First-principles data

Ca2BiScO6 in P21/c by r2SCAN -> modulus of rigidity 80 GPa, Young's modulus of elasticity 204 GPa